Computed values

Crystal & Symmetry & Theory & Volume per atom [Å^3/atom] \\
\hline
Hg2 Mg1 O3 & P1 & r2SCAN+D3(BJ) & 14 \\
Ag1 Sb1 Sn1 & F-43m & r2SCAN meta-GGA & 26 \\
Ga3 In3 S2 Te4 & Cm & PET-MAD-S 1.6+D3(BJ) (machine-learned potential) & 31 \\
In5NAs3Sb & Cm & DFT (PBEsol) & 27 \\
Ag4 Mg2 Sr1 & I4/mmm & r2SCAN meta-GGA & 21 \\
AuAsTe & C2/m & DFT (PBEsol) & 24 \\
Al4 B4 Cr1 Mn3 & Cm & HSE06 hybrid DFT & 11 \\
Cd2 O1 Te1 & I-42d & DFT (PBEsol) & 23 \\